Ruddlesden-Popper Sr3Ti2O7, (001) film clamped to the lattice of SrMoO3, space group Cmc21, the ideal Ruddlesden-Popper cell's axes a ≤ b / DFT (PBEsol) (remark: not checked against measurements; functionals give different space groups) / mean polar displacement of Ti along a: 0.070 Å / mean polar displacement of Ti along b: 0.070 Å / mean polar displacement of Ti along c: 0.000 Å
8-formula-unit SrTiO₃ perovskite supercell with 3 Ca substituted for Sr, one quasirandom cell at its zero-stress lattice parameters, Pm space group, pseudocubic axes ordered a ≤ b ≤ c / DFT-LDA (remark: not checked against measurements; the perovskite cell's tilts and polarity may come from its cation order; omits the quantum motion that keeps real SrTiO3 non-polar; includes local shifts around the defects) / mean polar displacement of Ti along a: 0.000 Å / mean polar displacement of Ti along b: 0.056 Å / mean polar displacement of Ti along c: 0.031 Å